Simulation summary

At the r2SCAN+rVV10 level, PbO2H2 (space group P31m, trigonal) shows a mass density of 6.47 g cm⁻³ and an E_coh of 3.77 eV atom⁻¹. Experiment gives PbO2H2 (phase not stated) a density of 5.69 g/cm³.
At the r2SCAN+rVV10 level, LaKTe2 (space group R-3m, rhombohedral) shows a mass density of 4.69 g cm⁻³, a signed distance to the hull of all other phases (positive above) of -90 meV atom⁻¹ and an E_coh of 4.28 eV atom⁻¹.
At the r²SCAN level, TmIn3 (space group Pm-3m) shows a mass density of 8.90 g cm⁻³, a signed distance to the hull of all other phases (positive above) of -79 meV atom⁻¹ and a Fermi-level density of states of 0.46 per eV per atom.
At the r²SCAN level, Co2Na2Si2O7 (space group C2, monoclinic) shows a mass density of 3.33 g cm⁻³ and an E_coh of 5.34 eV atom⁻¹.
At the r2SCAN+U level, FeAgTl2F6 (space group P4/m, tetragonal) shows a mass density of 6.86 g cm⁻³ and a signed distance to the hull of all other phases (positive above) of 22 meV atom⁻¹.
According to r2SCAN+U, TiCuTlF7 (space group P2_1, monoclinic) has a mass density of 5.31 g cm⁻³ and a signed distance to the hull of all other phases (positive above) of 29 meV atom⁻¹.
According to r2SCAN+rVV10, Ge2SeS (space group R3m, rhombohedral) has a mass density of 4.74 g cm⁻³, a signed distance to the hull of all other phases (positive above) of 22 meV atom⁻¹ and an E_coh of 3.72 eV atom⁻¹.
At the r²SCAN level, Co2Se3S (space group R-3, rhombohedral) shows a mass density of 6.56 g cm⁻³, a signed distance to the hull of all other phases (positive above) of 33 meV atom⁻¹, an E_coh of 3.67 eV atom⁻¹ and a Fermi-level density of states of 0.28 per eV per atom.
At the r²SCAN level, brannerite-type V2MgO6 shows a mass density of 3.65 g cm⁻³ and an E_coh of 5.78 eV atom⁻¹.
At the r²SCAN level, filled skutterudite Os4ThAs12 shows a mass density of 10.02 g cm⁻³, a signed distance to the hull of all other phases (positive above) of -28 meV atom⁻¹ and an E_coh of 4.73 eV atom⁻¹.
According to r²SCAN, TaPt2Zn (space group P4/mmm) has a mass density of 17.43 g cm⁻³, a signed distance to the hull of all other phases (positive above) of -25 meV atom⁻¹, an E_coh of 5.89 eV atom⁻¹ and a Fermi-level density of states of 0.32 per eV per atom.
According to r2SCAN+rVV10, ZrNI (space group P2_1/c, monoclinic) has a mass density of 5.27 g cm⁻³ and an E_coh of 5.74 eV atom⁻¹. In the lab, ZrNI (FeOCl type, Pmmn) shows a density of 5.31 g/cm³ (X-ray density, X-ray powder diffraction).
At the PBE+U level, Fe2OF4 (space group P2/m) shows a mass density of 3.47 g cm⁻³.
According to PBE, NaInSe2 (space group R-3m) has a mass density of 4.93 g cm⁻³, a signed distance to the hull of all other phases (positive above) of 20 meV atom⁻¹ and an E_coh of 2.96 eV atom⁻¹.
According to r2SCAN+rVV10, LaSbAs (space group P4/nmm, tetragonal) has a mass density of 6.78 g cm⁻³, an E_coh of 4.41 eV atom⁻¹ and a Fermi-level density of states of 0.88 per eV per atom.
According to r2SCAN+rVV10, monoclinic GeP has a mass density of 4.02 g cm⁻³, a signed distance to the hull of all other phases (positive above) of -13 meV atom⁻¹ and an E_coh of 3.82 eV atom⁻¹. Measurements on GeP (tetragonal high-pressure phase (distorted NaCl), quenched, I4mm) find a density of 4.9 g/cm³ (X-ray density).
At the r²SCAN level, Ni2V (space group Fd-3m, cubic) shows a mass density of 8.02 g cm⁻³, a signed distance to the hull of all other phases (positive above) of 137 meV atom⁻¹, an E_coh of 4.75 eV atom⁻¹ and a Fermi-level density of states of 1.24 per eV per atom.
According to r2SCAN+rVV10, BiLaOSe2 (space group P4/nmm, tetragonal) has a mass density of 6.97 g cm⁻³, a signed distance to the hull of all other phases (positive above) of -6 meV atom⁻¹ and an E_coh of 4.95 eV atom⁻¹.
At the r2SCAN+U level, MnNaK2F6 (space group I4/m, tetragonal) shows a mass density of 3.16 g cm⁻³ and a signed distance to the hull of all other phases (positive above) of -31 meV atom⁻¹.
According to r2SCAN+U, FeKSb2O5 (space group C2, monoclinic) has a mass density of 3.75 g cm⁻³ and a signed distance to the hull of all other phases (positive above) of 67 meV atom⁻¹.
At the r²SCAN level, Ba2Si (space group Pnma) shows a mass density of 4.34 g cm⁻³, a signed distance to the hull of all other phases (positive above) of -41 meV atom⁻¹ and an E_coh of 3.36 eV atom⁻¹.
According to r²SCAN, Li4IrGa2 (space group R-3m) has a mass density of 5.83 g cm⁻³, a signed distance to the hull of all other phases (positive above) of 13 meV atom⁻¹, an E_coh of 3.11 eV atom⁻¹ and a Fermi-level density of states of 0.35 per eV per atom.
According to r²SCAN, RhK2F6 (space group P-3m1, trigonal) has a mass density of 3.76 g cm⁻³, a signed distance to the hull of all other phases (positive above) of -74 meV atom⁻¹ and an E_coh of 3.84 eV atom⁻¹.
At the r2SCAN+rVV10 level, rock-salt BaS shows a mass density of 4.31 g cm⁻³, a signed distance to the hull of all other phases (positive above) of -327 meV atom⁻¹ and an E_coh of 5.10 eV atom⁻¹. As measured, it has a density of 4.35 g/cm³ and a cohesive energy of 918 kJ/mol (heats of formation).
According to PBE, ScBC (space group P6_3/mmc, hexagonal) has a mass density of 4.19 g cm⁻³, a signed distance to the hull of all other phases (positive above) of -2 meV atom⁻¹, an E_coh of 6.68 eV atom⁻¹ and a Fermi-level density of states of 0.12 per eV per atom.
At the r²SCAN level, AlGaHf (space group Imma, orthorhombic) shows a mass density of 9.11 g cm⁻³, an E_coh of 4.75 eV atom⁻¹ and a Fermi-level density of states of 0.21 per eV per atom.
According to rev-vdW-DF2, CaY2Br6 (space group C2/m) has a mass density of 4.17 g cm⁻³ and a signed distance to the hull of all other phases (positive above) of 78 meV atom⁻¹.
According to r²SCAN, CoVHf (space group Cmcm, orthorhombic) has a mass density of 10.92 g cm⁻³, a signed distance to the hull of all other phases (positive above) of 48 meV atom⁻¹, an E_coh of 5.48 eV atom⁻¹ and a Fermi-level density of states of 0.78 per eV per atom.
According to PBEsol, MoCaRa2O6 (space group Fm-3m, cubic) has a mass density of 7.59 g cm⁻³.
According to PBE, InAu4Gd (space group F-43m, cubic) has a mass density of 13.99 g cm⁻³, a signed distance to the hull of all other phases (positive above) of 81 meV atom⁻¹, an E_coh of 3.49 eV atom⁻¹ and a Fermi-level density of states of 0.25 per eV per atom.
According to r2SCAN+rVV10, antifluorite PdK2Cl6 has a mass density of 2.97 g cm⁻³, a signed distance to the hull of all other phases (positive above) of -117 meV atom⁻¹ and an E_coh of 3.04 eV atom⁻¹.
According to r²SCAN, V6Ge2C (space group P-62m) has a mass density of 6.86 g cm⁻³, an E_coh of 5.25 eV atom⁻¹ and a Fermi-level density of states of 0.59 per eV per atom.